Simulation summary

| compound | space group | case | functional | remark | result | experiment |
|---|---|---|---|---|---|---|
| GeO4Sn | P-42_1m | - | rigid-ion Morse (force field) | - | C44 140.3 GPa; Poisson's ratio (Voigt–Reuss–Hill average) 0.260; polycrystalline longitudinal elastic wave velocity v_l 8.040 km/s; polycrystalline transverse sound velocity 4.577 km/s; θ_D from the mean sound velocity 688.9 K | - |
| lead iron tantalate | P4/mmm | - | PET-OMat-S (machine-learned potential) | not the ground state | C44 64.25 GPa | - |
| MoSi8Ti2V | P4/mmm | - | PET-OMat-S (machine-learned potential) | - | C44 157.8 GPa | - |
| Fe3NiO6 | R3 | - | CHGNet 0.3.0 (machine-learned potential) | - | C44 47.51 GPa; Poisson's ratio (Voigt–Reuss–Hill average) 0.307; polycrystalline longitudinal elastic wave velocity v_l 5.780 km/s; polycrystalline transverse sound velocity 3.049 km/s; θ_D from the mean sound velocity 465.1 K | - |
| Hf4ZrN5 | I4/m | - | PET-OMAD-S (machine-learned potential) | - | C44 113.9 GPa; Poisson's ratio (Voigt–Reuss–Hill average) 0.256; polycrystalline longitudinal elastic wave velocity v_l 6.069 km/s; polycrystalline transverse sound velocity 3.477 km/s; θ_D from the mean sound velocity 510.3 K | - |
| SiTaTi | P3_212 | - | PET-OMat-S (machine-learned potential) | - | C44 71.16 GPa; Poisson's ratio (Voigt–Reuss–Hill average) 0.281; polycrystalline longitudinal elastic wave velocity v_l 5.596 km/s; polycrystalline transverse sound velocity 3.086 km/s; θ_D from the mean sound velocity 406.0 K | - |
| titanium nitride | Fm-3m | keeping the ZrN lattice | optB88-vdW | - | C44 123.6 GPa; Poisson's ratio (Voigt–Reuss–Hill average) 0.130; polycrystalline longitudinal elastic wave velocity v_l 6.724 km/s; polycrystalline transverse sound velocity 4.385 km/s; θ_D from the mean sound velocity 622.9 K | unstrained TiN (B1, Fm-3m): Debye temperature 636 K (calorimetric, computed per mole of metal atoms only, low-temperature specific heat); unstrained TiN (cubic, Fm-3m): Poisson's ratio 0.19 |
| CuAu-I-type AsGa2Sb | - | - | PBEsol | - | C44 44.00 GPa; Poisson's ratio (Voigt–Reuss–Hill average) 0.251; Vickers hardness (empirical model) 5.284 GPa; polycrystalline longitudinal elastic wave velocity v_l 4.393 km/s; polycrystalline transverse sound velocity 2.533 km/s; θ_D from the mean sound velocity 284.2 K | - |